Calculated properties

Calculations on Mg segregant at the Σ11 (332)[11̄0] STGB in fcc Al (Al substitutional site, 0.6 Å off the boundary plane, 1 solute/1.12 nm²) with r2SCAN (remark: this method missed its lab check) yield a segregation energy ΔE_seg from a bulk Al substitutional site (negative if bound) of -0.17 eV.